[DFT-r2SCAN] amorphous Ga-Zn oxide (Ga:Zn = 1:1), 11 O atoms (those within 4 Å of the defect) at interstitial H (charge -1; as H on metal; nearest metals Zn at 1.7 Å, Zn at 1.8 Å, Zn at 2.3 Å, Zn at 2.4 Å and Zn at 2.7 Å) (remark: not checked against measurements; a learned potential made the glass; usually not the lowest form at this charge; includes a lasting rearrangement of the glass; without the cell's charged background, about 0.2 eV higher per unit of positive charge): mean initial-state O 1s binding-energy shift (relative to the same atoms without the defect) = -0.11 eV
[DFT-r2SCAN] indium zinc oxide (amorphous, 1 In per 5 Zn), 10 O atoms (those within 4 Å of the defect) at an O vacancy (charge 0; the missing O was bonded to 4 Zn; nearest metals Zn at 1.6 Å, Zn at 1.7 Å, Zn at 1.8 Å, Zn at 2.5 Å and In at 3.0 Å) (remark: not checked against measurements; a learned potential made the glass; it may ionize in a larger cell): mean initial-state O 1s binding-energy shift (relative to the same atoms without the defect) = 0.06 eV
[DFT-r2SCAN] a-InGaZnO (In:Ga:Zn = 1:2:1), 11 non-hydroxyl O atoms (those within 4 Å of the defect) at interstitial H (charge -1; as a hydroxyl; nearest metals Ga at 2.4 Å, Ga at 2.5 Å, In at 3.1 Å, Ga at 3.3 Å and Ga at 3.3 Å) (remark: not checked against measurements; a learned potential made the glass; metals trap two of the electrons, and in HSE06 such forms are almost never as stable as charge +1; includes a lasting rearrangement of the glass; without the cell's charged background, about 0.2 eV higher per unit of positive charge): mean initial-state O 1s binding-energy shift (relative to the same atoms without the defect) = -0.11 eV
[DFT-r2SCAN] indium gallium oxide (amorphous, 1 In per 5 Ga), 13 O atoms (those within 4 Å of the defect) at an O vacancy holding one H (charge +1; as H on metal; the missing O was bonded to 1 In and 2 Ga; nearest metals Ga at 1.9 Å, Ga at 2.1 Å, In at 2.2 Å, Ga at 3.6 Å and Ga at 3.6 Å) (remark: not checked against measurements; a learned potential made the glass; without the cell's charged background, about 0.2 eV higher per unit of positive charge): mean initial-state O 1s binding-energy shift (relative to the same atoms without the defect) = 0.25 eV